4H-SiC, Cl at the C position neighboring Ti at the Si position, 4H polytype, charge +2, spin 1/2, on the quasi-cubic site of C and the quasi-cubic site of Si, about Cs symmetry, nucleus: Si with 4 C at 1.82 to 1.91 Å, 3.23 Å from the atom with the most spin, mean of 2 alike by HSE06 (remark: the isotropic part lacks core polarization) => principal ²⁹Si hyperfine value (smallest in size) -8.27 MHz, principal ²⁹Si hyperfine value (middle in size) -9.02 MHz, principal ²⁹Si hyperfine value (largest in size) -11.3 MHz
diamond cubic Si (space group Fd-3m), substitutional Ga neighboring a Cr interstitial defect, charge +1, spin 2, about Cs symmetry, nucleus: Si with 4 Si at 2.33 to 2.42 Å and 1 Cr at 2.52 Å, 2.52 Å from the atom with the most spin, mean of 2 alike by HSE06 (remark: the isotropic part lacks core polarization) => principal ²⁹Si hyperfine value (smallest in size) 5.94 MHz, principal ²⁹Si hyperfine value (middle in size) 7.57 MHz, principal ²⁹Si hyperfine value (largest in size) 9.66 MHz